DFT results

With HSE06, we obtain for the Nb<sub>Hf</sub>–La<sub>Hf</sub> pair in monoclinic hafnium(IV) oxide (No. 14) a net magnetic moment of the defect with charge +2 of 2 μ_B, a net magnetic moment of the defect with charge +1 of 1 μ_B, a net magnetic moment of the defect with charge 0 of 0 μ_B, a net magnetic moment of the defect with charge -1 of 1 μ_B and a net magnetic moment of the defect with charge -2 of 2 μ_B.
With HSE06, we obtain for the N<sub>i</sub>–P<sub>N</sub> pair in wurtzite gallium mononitride (remark: P_N–N_i(+3) has rearranged away from the named sites) a net magnetic moment of the defect with charge +3 of 0 μ_B.